Simulation summary

Compound, Space group, Case, Method, Remark, Result
"interfacial N dangling bond backed by three Ga, with F added, in SiO₂ on the polar faces of Al₀.₂₅Ga₀.₇₅N", -, "1.1 Å deep in Al₀.₂₅Ga₀.₇₅N, interface 2, N-face (000-1) Al₀.₂₅Ga₀.₇₅N/SiO₂", HISS, "one site in one model; the site was built around H, so may be tight; a lower structure may be missing; the passivant doesn't stay bonded at the defect; the defect moves or rebonds away from this site; not checked against measurements", binding energy (positive if bound) relative to a free F atom (charge -1 before and after) 1.44 eV; binding energy (positive if bound) relative to a free F atom (Fermi level at the CBM of Al0.25Ga0.75N) 3.05 eV
the reaction CO* → C* + O* on Ir(100), -, -, optB88-vdW//rev-vdW-DF2, the same calculation in rev-vdW-DF2 missed its lab check, activation barrier from the adsorbed reactant 2.15 eV; energy of the transition state relative to the gas-phase reactant -0.05 eV
*CH₃CH(CH₃)OH → *CH₃CH(CH₃)O + *H on Rh(111) predosed with chlorine to 6.0 atoms nm⁻², -, surface cell area 1.01 nm², r2SCAN+rVV10//rev-vdW-DF2, the same calculation in rev-vdW-DF2 missed its lab check on clean surfaces' barriers; the slab's lower magnetic state isn't used, "activation barrier from the adsorbed reactant 1.24 eV; energy of the transition state less that on the clean surface, both relative to the gas 0.34 eV"
"TiN(111), with a full layer of NH in the places of the next N", -, "reaction N-H* + SiH2(NEt2)2 → N-SiH2(NEt2)* + HNEt2 (first ligand exchange), 0.93 nm² cell", r2SCAN+rVV10, not checked against measurements; the by-product is still bonded, "reaction energy (from the separated reactants to the adsorbed products, before desorption) -0.02 eV; desorption energy of the gaseous product 0.43 eV"
Al-vacancy defect near the interface of pseudomorphically strained Al₀.₂₅Ga₀.₇₅N on GaN(0001), -, "1.6 Å into Al₀.₂₅Ga₀.₇₅N from interface 1, Ga-face (0001) GaN against Al₀.₂₅Ga₀.₇₅N, site bonded to 4 N", hybrid DFT (HSE06), one site in one model; the defect moves or rebonds away from this site; this method missed its lab check, transition level above valence band of GaN (+4/+3) 0.03 eV; transition level below conduction band of GaN (+4/+3) 3.18 eV; transition level above valence band of Al0.25Ga0.75N (+4/+3) 0.23 eV; transition level below conduction band of Al0.25Ga0.75N (+4/+3) 3.48 eV; transition level above valence band of GaN (+3/0) 0.89 eV; transition level below conduction band of GaN (+3/0) 2.32 eV
Si vacancy with added H near the interface of pseudomorphic Si0.75Ge0.25 on Si(001), -, "located in Si₀.₇₅Ge₀.₂₅, interface 1 at a distance of 3.4 Å", DFT (r2SCAN), one site in one model; not checked against measurements, binding energy (positive if bound) relative to interstitial H 8.3 Å into the Si0.75Ge0.25 (Fermi level at mid-gap of Si0.75Ge0.25) 1.98 eV; binding energy (positive if bound) relative to interstitial H 8.3 Å into the Si0.75Ge0.25 (Fermi level at the CBM of Si0.75Ge0.25) 1.41 eV
Si(100)-(2×1) surface with every surface dimer terminated by one F per atom, -, "etch step F(g) → F (on the site's own Ge), with the surface's Si-Si and Ge-F parted, and Si-F formed (the first reaction of F• near the Ge-Si back bond of (*Si)GeF3; once the site has reacted with 2 F2; Ge in place of the reacting Si atom), 1.18 nm² surface cell", r2SCAN+rVV10, this method missed its lab check on barriers; another bond may react more easily; no saddle was found; semilocal DFT tends to lower or remove radicals' barriers, activation barrier (from the start of the path) 0.00 eV
amorphous ternary oxide containing indium and gallium in a mole ratio of 3 to 1, -, "O atom (bonded to 1 In and 2 Ga; to 2 Ga without the defect; 3.70 Å from the defect) at interstitial H (charge +1; as a hydroxyl; nearest metals Ga at 2.2 Å, In at 2.6 Å, In at 3.0 Å, Ga at 3.1 Å and In at 3.2 Å)", DFT (r2SCAN), such values missed their lab check; a learned potential made the glass, quadrupole coupling C_Q of ¹⁷O 4.50 MHz; field-gradient asymmetry η 0.70
WN, "Pm-3m, No. 221", "interstitial B diffusion, at the top of the highest barrier on the 3D diffusion pathway, 1 N neighboring B", DFT (r2SCAN), -, Bader charge of B 0.60 e; Bader volume of B 5.1 Å³
4H-SiC, P63mc, "Be on Si's site next to vanadium (V, which isn't a vacancy) on Si's site, 4H polytype, charge 0, spin 1/2, on the hexagonal site of Si and the quasi-cubic site of Si, about C1 symmetry, nucleus: Si with 4 C at 1.86 to 1.90 Å, 1.86 Å from the atom with the most spin, the 3rd highest in isotropic coupling's size of 3 such", PBEsol on HSE06 geometries, the isotropic part lacks core polarization, isotropic ²⁹Si hyperfine coupling a 15.8 MHz; axial ²⁹Si hyperfine coupling b (A∥ = a + 2b) -0.16 MHz
tetragonal SrTiO₃, -, "Au atom occupying a Ti lattice site (Au(Ti)), charge 0, spin 1/2, about C1 symmetry, nucleus: O with 1 Ti at 1.97 Å, 1 Au at 1.99 Å and 3 Sr at 2.59 to 2.91 Å, 1.99 Å from the atom with the most spin", DD-PBE0 on HSE06 geometries, this charge is never the stable one; some of the distortion may be the host's own, isotropic ¹⁷O hyperfine coupling a -12.4 MHz; axial ¹⁷O hyperfine coupling b (A∥ = a + 2b) -4.27 MHz; quadrupole coupling eQVzz/h of ¹⁷O -8.30 MHz; net spin on the atom (in its Voronoi cell) 0.022 electrons
monoclinic HfO₂, -, "O-site vacancy paired with an Al atom occupying a Hf lattice site (V(O)–Al(Hf)), on O bonded to 3 Hf at 2.08 Å on average, magnetization 1 μB per cell at charge 0 and 0 μB per cell at charge -1, not the lowest-energy form at charge -1", DD-r2SCAN, the host also self-traps holes; such values missed their lab check, emission width at 0 K (hole capture at charge -1) 0.50 eV
amorphous Ga-Zn oxide (Ga:Zn = 1:2), -, "O atom (bonded to 4 Zn; 2.74 Å from the defect) at interstitial H (charge -1; as a hydroxyl; nearest metals Zn at 2.4 Å, Zn at 2.4 Å, Zn at 2.4 Å, Zn at 2.7 Å and Ga at 2.9 Å)", DFT (r2SCAN), "such values missed their lab check; a learned potential made the glass; it may ionize in a larger cell; metals trap two of the electrons, and in HSE06 such forms are almost never as stable as charge +1; includes a lasting rearrangement of the glass", quadrupole coupling C_Q of ¹⁷O 4.57 MHz; field-gradient asymmetry η 0.29
reaction Si₂Cl₆* → 2 SiCl₃* on Ni/Si-terminated NiSi(111) precovered with 6.9 CO per nm², -, surface cell area 1.16 nm², r2SCAN+rVV10//rev-vdW-DF2, "the same calculation in rev-vdW-DF2 missed its lab check on clean surfaces' barriers; the surface itself rearranges; only an estimate, as no saddle converged; the clean surface's value is doubtful; it binds differently on the clean surface", "energy of the transition state less that on the clean surface, both relative to the gas 1.74 eV"
c-BN, -, "C atom occupying a N lattice site paired with a C atom occupying a B lattice site (C(N)–C(B)), charge +1, spin 1/2, about Cs symmetry, nucleus: C with 1 C at 1.50 Å and 3 B at 1.59 to 1.72 Å, part of the defect and with the most spin", r2SCAN on HSE06 geometries, in a test radical the isotropic part was over 25% off the all-electron value, isotropic ¹³C hyperfine coupling a 30.1 MHz; axial ¹³C hyperfine coupling b (A∥ = a + 2b) 29.5 MHz
wurtzite ZnO(10-10) hydroxylated to 3.0 terminal and 3.0 bridging OH plus 3.0 adsorbed H₂O per nm², -, "surface O atom (bonded to Zn, and to Si of the adsorbate; accepting 2 H bonds from O; 0.1 Å above the adsorbate-free surface's top heavy atom) beside the adsorbed product of the step O-H* + SiH2Cl2 → O-SiH2Cl* + HCl, surface coverage 0.75 nm⁻²", r2SCAN+rVV10, the product may have lower forms, bond length O-Zn 1.95 Å; bond length O-Si (to the adsorbate) 1.61 Å; shortest hydrogen-bond length from H to its acceptor (accepted from O) 1.79 Å
gaseous ZnCl2(PH3), -, name: dichloro(phosphine)zinc, binary-encounter-Bethe (BEB) theory on G0W0 levels//ωB97X-D3(BJ), not checked against measurements, total electron-impact ionization cross section at 100 eV 14.1 Å²; total electron-impact ionization cross section at 200 eV 11.2 Å²; total electron-impact ionization cross section at 500 eV 6.80 Å²; total electron-impact ionization cross section at 1000 eV 4.22 Å²
TiSi2, Cmcm, "free-standing 0.45 nm diameter [001] nanowire, 4 atoms per repeat, as TiSi3", RPBE on rescaled r2SCAN geometries, partly reconstructed from the ideal cut, largest atomic magnetic moment 1.40 μB; lowest atomic magnetic moment (negative if opposed to the largest) -0.04 μB; net sum of the atomic magnetic moments (per 4-atom cell) 1.36 μB
monoclinic (P21/c) ZrO2 with Ba on 6.25% of the cation sites and Nb on 12.5% of the cation sites, -, "stress-free, one quasi-random Zr26Nb4Ba2O64 cell", r2SCAN+rVV10, not checked against measurements, energy relative to the polar Pca21 phase -39.9 meV per formula unit
"amorphous mixed oxide of indium, gallium and zinc in the atomic proportions 1:3:2", -, "O atom (neighbours Ga at 1.93 Å (which has 4 O), Zn at 2.01 Å (4 O), In at 2.18 Å (6 O), In at 2.20 Å (6 O)), pristine, quenched model 8, 1 eV broadening, energies calibrated against the measured ZnO peak", r2SCAN with a full core hole, such values missed their lab check; a learned potential made the glass, onset of the O K-edge absorption (where the cross-section reaches 0.25 Mb) 532.32 eV; centroid of the O K-edge absorption (over 528 to 548 eV) 538.48 eV; peak energy of the O K-edge absorption (1st of 3 peaks) 534.1 eV; peak energy of the O K-edge absorption (2nd of 3 peaks) 536.2 eV; peak energy of the O K-edge absorption (3rd of 3 peaks) 538.5 eV
clean α-Al₂O₃(0001) slab, -, "C atom (bonded to H and C, and to O of the surface) of intact adsorbed C2H2, surface coverage 0.73 nm⁻²", r2SCAN+rVV10, -, bond length C-H 1.08 Å; bond length C-C 1.32 Å; bond length C-O (to the surface) 1.46 Å; height above the adsorbate-free surface's top heavy atom 1.4 Å
half-cell reaction [WOF₄(OH)]⁻(aq) + H⁺(aq) + e⁻ ⇌ [WOF₄(H₂O)]⁻(aq), -, -, ωB97M-V/SMD//B3LYP-D4 with no outer waters, this method missed its lab check; the method's mean absolute error on like measurements is 0.49 V, standard reduction potential vs SHE -0.22 V
bare ruthenium (0001) substrate, -, "band of the antisymmetric Ru-C stretch of C bonded to two C and four Ru (mixed with the antisymmetric Ru-C stretch of CH bonded to two C and two Ru; one mode per cell) at the reacting site after the step RuCp2 → C10H9Ru* + H* (RuCp2 dissociates at a C-H bond of a ring), cell area 1.0 nm²", r2SCAN+rVV10, the product may have lower forms, mean length of the stretching bonds 2.214 Å; Cartesian force constant between the bond's two atoms (along the bond) 5.2 eV/Å²; share of the named motion in the band 33 %
bare (111) face of Cu₂O, -, "N atom (bonded to 2 C and Hf, and to Cu of the surface; one of 2 alike) of intact adsorbed HfCp(NMe2)3, surface coverage 0.81 nm⁻²", r2SCAN+rVV10, "another termination may be more stable; the surface is metastable, as it has a lower form; partly dissociated, with a bond stretched by over 18%", bond length N-C 1.48 Å; bond length N-Hf 2.45 Å; bond length N-Cu (to the surface) 1.94 Å; height above the adsorbate-free surface's top heavy atom 1.4 Å
HfS₂, "P-3m1, No. 164", "1T, tension along [10-10], other stresses relaxed", r2SCAN+rVV10, -, distance between the Hf-S neighbours that the load stretches most (at 0% tensile strain) 2.540 Å; distance between the Hf-S neighbours that the load stretches most (at 1% tensile strain) 2.549 Å; distance between the Hf-S neighbours that the load stretches most (at 2.5% tensile strain) 2.564 Å; distance between the Hf-S neighbours that the load stretches most (at 5% tensile strain) 2.590 Å; distance between the Hf-S neighbours that the load stretches most (at 7.5% tensile strain) 2.619 Å; distance between the Hf-S neighbours that the load stretches most (at 10% tensile strain) 2.651 Å
Ta, "P4₂/mnm, No. 136", Ir interstitial (Irᵢ), PBEsol on r2SCAN geometries, not checked against measurements, solution energy (against bulk Ir) 1.73 eV
one additional H atom incorporated in an amorphous Cu₆₀Zr₄₀ matrix, -, "average over simulation cells, zero-point energy not included", DFT (r2SCAN), this method missed its lab check on diffusion barriers; for H in metallic glasses such barriers are mostly above the measured ones; a learned potential made the glass, "activation energy of permeation (per atom, from H2 gas) -0.12 eV; activation energy of diffusion 0.79 eV"
beta-Ga2O3, C2/m, "P on O's site, on the O site with 4 Ga neighbours at a mean 2.01 Å, and after taking an electron on the O site with 3 Ga neighbours at a mean 1.87 Å, net spin 0 μB at charge +7 and 1 μB at charge +6", hybrid DFT (HSE06), it has rearranged away from the named sites; the same atoms are lower as another defect; one charge is never the lowest (negative U); an unsure charge correction; one vibration describes it poorly; from an extrapolated curve; such values missed their lab check, "Huang Rhys factor (charge +6, from the geometry of charge +7) 78"
Ti, "P6₃/mmc, No. 194", "vacancy-assisted Fe migration, occupying the Ti lattice site, associated with a missing Ti atom", optB86b-vdW on r2SCAN geometries, not checked against measurements; a lower path may be missing, migration barrier (within the (001) plane) 0.60 eV; top of the highest hop in which the guest moves (above the lowest guest-vacancy pair) 0.60 eV
SiO₂ (amorphous) between the (111) faces of two platinum electrodes, -, Si atom (bonded to 4 O at 1.61 to 1.62 Å; 4.3 Å into the amorphous SiO2 from the electrode's outer plane) in a stack, LAK ΔSCF on r2SCAN geometries, "atoms' shifts narrowly missed their lab check; one small model of the interface; the stack has a lower, rebuilt form; the shift's zero is unsure by a few tenths of an eV; the frozen core made Si's shifts 12% too large in test molecules", core-level Si 2p binding-energy shift (relative to the mean line 3 to 5.5 Å from the metal in the amorphous SiO2) 0.35 eV
ZrC, "Fm-3m, No. 225", "vacancy-assisted Mn migration, occupying the Zr lattice site, associated with a missing Zr atom", PBEsol on r2SCAN geometries, not checked against measurements; a lower path may be missing; activation energies built on it missed their lab check, migration barrier (in all three dimensions) 4.68 eV; top of the highest hop in which the guest moves (above the lowest guest-vacancy pair) 4.66 eV
prereaction complex for gas-phase formation of Mo(NH₂NH)F₄ and HF from MoF₅ and N₂H₄ by protonolysis, -, total electron spin 1/2, PBE0-D3(BJ)//ωB97X-D3(BJ), not checked against measurements, enthalpy at 298 K relative to the separated reactants -137.9 kJ/mol